{"formula": "CHOH on EtCp-precovered Ir(211) (1.6 EtCp/nm²)", "case": "1.82 nm² surface supercell", "xc": "optB88-vdW//rev-vdW-DF2", "remark": "the same calculation in rev-vdW-DF2 missed its lab check on clean surfaces", "formation energy referenced to gas-phase CH4, H2O and H2 [eV]": 0.42}